First-principles data

r2SCAN+U gives manganese trifluoride in I4₁/a an E_form of -2.75 eV per atom. Experiment gives MnF3 (C2/c) a formation enthalpy of -261 kcal/mol, or -2.83 eV/atom (298.15 K).
r2SCAN predicts that Fe4Co2Ni2C in I4/mmm has a volume of 10.9 Å^3/atom.
r2SCAN gives filled skutterudite UFe₄P₁₂ a calculated direct gap E_g^dir of 0.45 eV. Measurements on it find a band gap of 0.05 eV (filled skutterudite, single crystal, transport gap from exp(Eg/2kT) fit, resistivity vs temperature).
r2SCAN predicts that thorium brannerite (ThTi₂O₆) has a magnetization M of 0.00 μB/atom.
HSE06, on r2SCAN+rVV10's cells gives vacancy-ordered double perovskite Cs2TeBr6 in Fm-3m a HSE06 bandgap pressure coefficient dE_g/dP of -157.7 meV per GPa.
r2SCAN predicts that Fe₃Zn in Pm3̄m has a ρ_calc of 8.00 g/cc, a cohesive energy of 3.85 eV per atom and a total DOS at the Fermi energy of 0.672 per eV per atom.
r2SCAN predicts that Y2ZrO5 in C2/c has a ρ_calc of 5.08 g/cc and a cohesive energy of 7.29 eV per atom.
r2SCAN predicts that YPdAs in P6₃mc has a magnetization M of 0.00 μB/atom.
PBE predicts that Sc2Ni in Fddd (no spin) has a volume of 19.0 Å^3/atom.
HSE06 predicts that YbIn₂Se₄ in Cccm has a calculated direct gap E_g^dir of 1.44 eV.
PBEsol, harmonic predicts that Cu₃Mg₄ZrO₁₂ in Im3̄ has a softest optical mode frequency at q = 0 in GGA-PBEsol (negative if unstable) of -246 cm-1, an ω_max(Γ) (PBEsol, no NAC) of 632 cm-1, a lowest phonon frequency at cell-doubling q-points (PBEsol, negative if imaginary) of -239 cm-1, a PBEsol frequency of the most unstable phonon mode (negative, or 0 if no mode is unstable) of -246 cm-1 and a highest phonon frequency calculated with PBEsol of 640 cm-1.
r2SCAN predicts that MnIrP in Pnma has a maximum local magnetic moment of 3.66 μB, a saturation magnetization of 1.01 T, an absolute DOS spin polarization at E_F of 2 % and an energy advantage of parallel spin alignment over the best alternative arrangement of 51 meV per magnetic atom.
PBE gives NiSnF₆ in R3̄ an E_form of -2.17 eV per atom.
HSE06 gives Te₈Se in C2 a calculated direct gap E_g^dir of 0.73 eV.
r2SCAN predicts that BiGaIrO₆ in P312 has a calculated E_gap of 0.12 eV.
a learned potential, on a structure that the potential relaxed and DFT didn't gives RhZnAl₂ in Pnma an equilibrium volume V_0 from ML force field relaxation only (no DFT relaxation) of 15.65 Å^3/atom, a ΔE_f with both energy and relaxation from an ML potential instead of DFT of -0.561 eV per atom and a machine-learned force field energy above the hull of competing phases (MLFF-optimised geometry, not optimised by DFT) of 74 meV/atom.
r2SCAN+U predicts that iron(II) molybdate in P2/c has a minimum of the donor d character at the valence band edge and the acceptor d character at the conduction band edge of 68 %.
r2SCAN+rVV10 predicts that PbPdTe in P213 has a rigidity modulus of 24.8 GPa and a modulus of elasticity of 67.5 GPa.
PBE gives HfFeSi in Pnma a volume of 14.6 Å^3/atom.
r2SCAN+U gives Mn₂TiO₅ in Cmcm an E_form of -2.44 eV per atom.
PBE gives Sr₂SiS₄ in I4̄2d a ρ_calc of 2.64 g/cc, a decomposition energy ΔE_d (compound minus competing phases) of 39 meV/atom and a cohesive energy of 4.41 eV per atom. Measurements on Sr2SiS4 (monoclinic, P21/m) find a density of 3.18 g/cm³ (direct density measurement).
r2SCAN predicts that KBaIr₂Ge₆ in P4mm has a magnetization M of 0.00 μB/atom.
r2SCAN+rVV10 predicts that CsK2Sb in Fm-3m has a ρ_calc of 3.54 g/cc and a cohesive energy of 1.95 eV per atom.
HSE06 predicts that Na₃Al₃Sb₄ in I4̄3d has a calculated E_gap of 0.96 eV.